Calculated properties

- Ge$_4$S$_2$SeTe in Pm: rSCAN (remark: doubtful) CBM effective mass 0.41 m_0
- Sr$_2$TiMnO$_6$ in Fm-3m, -1.2% biaxial strain in the (001) plane: DFT-LDA (remark: doubtful: the cell may not be fully relaxed) CBM effective mass 0.48 m_0
- CdZnSSe in Pmm2: DFT (PBE) CBM effective mass 0.10 m_0
- Cu$_2$InAlO$_4$ in P2/m: LDA+U CBM effective mass 0.49 m_0
- K$_2$SnGeCl$_6$ in Pm: r2SCAN meta-GGA CBM effective mass 1.71 m_0
- Sc$_3$AlB$_2$N$_6$ in Amm2: rev-vdW-DF2 CBM effective mass 0.41 m_0
- Ba$_2$YBiO$_6$ in P4/mmm: DFT-LDA (remark: doubtful) CBM effective mass 0.35 m_0
- PbMgS2 in P3m1: r2SCAN meta-GGA CBM effective mass 0.52 m_0
- Mo$_2$Se$_3$Te in Imm2: vdW-DF2 (remark: doubtful) CBM effective mass 0.56 m_0
- Pb$_2$MgMoO$_6$ in Fm-3m: DFT (PBE) CBM effective mass 0.91 m_0
- W4Se5Te3 in Cm: DFT (PBEsol) (remark: doubtful) CBM effective mass 0.41 m_0
- Cu$_2$GeO$_2$ in C2/c: DFT (PBE) CBM effective mass 0.55 m_0